Simulation summary

With transition-state theory on HSE06-D3(BJ)//r2SCAN+rVV10, we obtain for the reaction pyridine → C5H5N(H)* (in which the surface's O-H bond parts, with what it took from the surface in brackets) on native oxide of molybdenum, modeled as amorphous MoO<sub>3</sub> with 4.1 OH per nm² (lateral cell area 1.46 nm², under 10 Pa of gas) (remark: r2SCAN+rVV10 missed its lab check on sticking probabilities; no saddle was found; one patch of a glass that a learned potential made) a log10(forward TOF / s⁻¹) at 250 °C, without the back reaction of 4.4.
With PBEsol on r2SCAN geometries, we obtain for Os substituting for Mo at the unstable stacking fault for 1/2[1-11] slip on (110) in Mo in No. 229 (remark: not checked against measurements) an E<sub>seg</sub> at the site nearest the fault plane, negative for binding of -0.444 eV.
Calculations on a free-standing 0.71 nm thick (100) film of CoSi2 in Fm-3m (5 atomic layers, both faces Si-terminated, 300 K, current along [011]) with RPBE on rescaled r2SCAN geometries (remark: not checked against measurements) yield a width-normalized ballistic conductance at ΔE<sub>F</sub> = -0.2 eV of 9.09 G₀/nm, a width-normalized ballistic conductance at ΔE<sub>F</sub> = -0.1 eV of 7.35 G₀/nm, a width-normalized ballistic conductance at ΔE<sub>F</sub> = +0.1 eV of 6.28 G₀/nm and a width-normalized ballistic conductance at ΔE<sub>F</sub> = +0.2 eV of 6.74 G₀/nm.
Calculations on the reaction [C4H9S]* + Ru(tmm)(CO)3 → [C4H9S]Ru(tmm)(CO)2* + CO (Ru(tmm)(CO)3 = tricarbonyl(trimethylenemethane)ruthenium) at a full inhibitor layer of butanethiol (bound by BuSH → C4H9S* + ½ H2; 5.6 per nm²) on clean (100)-oriented TiN surface (simulation cell cross-section 1.78 nm²) with rev-vdW-DF2//r2SCAN+rVV10 (remark: not checked against measurements; from a constrained structure, not a true saddle; the reference layer relaxed to a lower form) yield a transition-state energy relative to the separated reactants of 5.08 eV.
Calculations on the gas-phase reaction InCl2(OH) → InCl(OH) + Cl with PBE0-D3(BJ) yield an In-Cl bond distance to the departing ligand in the reactant complex of 2.308 Å, a summed Wiberg-Mayer bond order to the departing ligand of 0.90, a k<sub>rel</sub> (relaxed force constant) of the bond undergoing dissociation of 219 N/m, a q<sub>Bader</sub>(leaving ligand) in the reactant of -0.57 e and an unrelaxed electronic dissociation energy of 366 kJ/mol.
With HSE06 on r2SCAN geometries, we obtain for an O atom (bonded to 3 Ga; 3.03 Å from the defect) at an O vacancy (charge +2; the missing O was bonded to 2 Ga and 2 Zn; nearest metals Ga at 1.8 Å, Zn at 2.3 Å, Zn at 2.6 Å, Ga at 2.6 Å and Zn at 3.0 Å) in a-GaZnO (Ga:Zn = 2:1) (remark: such values missed their lab check; a learned potential made the glass; includes a lasting rearrangement of the glass) a ¹⁷O NMR quadrupolar coupling parameter C_Q of 6.14 MHz.
Calculations on the reaction O-H* + MoO2Cl2 → O-MoO2Cl* + HCl at a full inhibitor layer of dichlorodimethylsilane (bound by SiMe2Cl2 + H* → SiC2H6Cl* + HCl; 3.6 per nm²), less one molecule per cell, on amorphous Al2O3 with 7.2 OH per nm² (1.11 nm² cell, gas at 10 Pa) with transition-state theory on rev-vdW-DF2//r2SCAN+rVV10 (remark: not checked against measurements; one patch of a glass that a learned potential made; the slab has a lower form; with estimated vibrations) yield a log10 of the net rate per site in s⁻¹ at 250 °C, ignoring competing reactions of -9.0, a log10 of the net rate per site in s⁻¹ at 400 °C, ignoring competing reactions of -7.2 and a log10 of the net rate per site in s⁻¹ at 550 °C, ignoring competing reactions of -6.1.
Calculations on dissociation of adsorbed AlHI<sub>2</sub> into AlI<sub>2</sub>* and H* on Al-terminated Al<sub>3</sub>Ti(110) with optB88-vdW//rev-vdW-DF2 (remark: this method puts whole depositions too far uphill) yield an energy of reaction with all species adsorbed separately of 0.05 eV.
Calculations on the Ne + I system (two neutral atoms in free space) (head-on impact, CM-frame energies, lowest electronic state obtained) with scalar-relativistic r2SCAN (remark: not checked against measurements) yield a r<sub>min</sub> at 1 eV of 2.206 Å, a r<sub>min</sub> at 3 eV of 1.901 Å, a r<sub>min</sub> at 10 eV of 1.550 Å, a r<sub>min</sub> at 30 eV of 1.254 Å, a r<sub>min</sub> at 100 eV of 0.980 Å and a r<sub>min</sub> at 300 eV of 0.745 Å.
Calculations on a Zn atom (bonded to 4 O; 3.72 Å from the defect) at interstitial H (charge -1; as H on metal; nearest metals Zn at 1.6 Å, Zn at 1.7 Å, Zn at 2.7 Å, Zn at 2.8 Å and In at 2.8 Å) in a-InZnO (In:Zn = 1:5) with r²SCAN (remark: not checked against measurements; a learned potential made the glass; usually not the lowest form at this charge; without the cell's charged background, about 0.2 eV higher per unit of positive charge; with the core hole its sign may differ) yield a ΔE<sub>B</sub>(Zn 1s, initial state) with respect to the pristine-film Zn average of -0.12 eV and an initial-state contribution to the Zn 1s binding energy shift, referenced to the same atom with no defect present of -0.37 eV.
With r2SCAN-D4//ωB97X-D3(BJ), we obtain for the gas-phase ion-pair formation e⁻ + Ga(tBu)2 → Ga(tBu)⁺ + tBu⁻ + e⁻ (remark: not checked against measurements) a thermochemical threshold at 0 K of 7.83 eV.
With r2SCAN-D4//ωB97X-D3(BJ), we obtain for the gas-phase dissociative ionization e⁻ + MoO2I → MoOI + O⁺ + 2 e⁻ (remark: not checked against measurements) a thermochemical threshold at 0 K of 20.16 eV.